Compound & Case & Theory & Remark & Quadrupole coupling C_Q of ¹⁷O [MHz] & Field-gradient asymmetry η \\
\hline
amorphous InGaZnO4 of low density (4.75 g/cm³) & O atom (of a hydroxyl; neighbours Ga at 1.97 Å (which has 4 O), In at 2.14 Å (5 O), Zn at 2.47 Å (4 O); H at 0.981 Å; 0.98 Å from the defect) at interstitial H (charge +1; as a hydroxyl; nearest metals Ga at 2.4 Å, In at 2.7 Å, Zn at 2.9 Å, In at 2.9 Å and Zn at 3.2 Å) & DFT (r2SCAN) & such values missed their lab check; a learned potential made the glass; the sign means little, as η is near 1 & 6.45 & 0.82 \\